Compound, Case, Method, Remark, Result
dissociative electron attachment to gas-phase CuCl(PH3) giving Cu(PH3)⁻ (a weakly bound complex of fragments) + Cl, -, ωB97M-V//ωB97X-D3(BJ), not checked against measurements, thermochemical threshold at 0 K 4.19 eV
Si dangling bond (back-bonded to two Ge and one O) near the HfO2/SiO2/Si0.75Ge0.25(001) interface with Si0.75Ge0.25 strained to Si, "0.4 Å into the Si0.75Ge0.25 from interface 4, the lower (001) face of Si0.75Ge0.25 against SiO2, total charge 0, reaction: Si• + H2O → Si-OH + H", RPBE, "one path at one site in one model; the released atom ends up bonded, not free; not checked against measurements", "IS energy referenced to the separated reactants, neutral dangling bond and gas-phase H2O -0.72 eV; transition-state energy relative to the isolated neutral dangling bond and gas-phase H2O 0.98 eV"